[RPBE//rev-vdW-DF2] Me-amd adsorbed on Co/Si-terminated CoSi2(110), Me-amd: N,N'-dimethylacetamidinate (remark: the same calculation in rev-vdW-DF2 missed its lab check): energy of formation from CH4(g), NH3(g) and H2(g) = 4.65 eV
[r²SCAN+rVV10] clean (0001) surface of the α polymorph of Al2O3, reaction BCl3 → BCl2* + Cl* (dissociative adsorption), 1.37 nm² cell (remark: not checked against measurements; the product has a lower form): overall reaction energy, from the separated reactants to the product = -2.16 eV
[binary-encounter-Bethe (BEB) theory on G0W0 levels//ωB97X-D3(BJ)] gaseous Mo(CNMe), name: (methyl isocyanide)molybdenum (remark: not checked against measurements; a ground state's spin is unsure): total electron ionization cross section at 50 eV = 15.0 Å², total electron ionization cross section at 70 eV = 15.3 Å², total electron ionization cross section at 100 eV = 14.6 Å², total electron ionization cross section at 200 eV = 11.3 Å², total electron ionization cross section at 500 eV = 6.56 Å², total electron ionization cross section at 1000 eV = 3.95 Å²
[r²SCAN+rVV10] free-standing (10-10) film of 4 cation layers cut from hexagonal (P-3m1) La2O3, indexed on a 3.9 × 3.9 × 6.1 Å cell, 2×1 cell, with 2 HF taken up on each face per 48 Å² cell (remark: the same calculation in HSE06 missed its lab check; sensitive to the arrangement of H; the k-mesh can miss a band edge): ionisation energy from the bulk band edge (mean of both faces) = 6.00 eV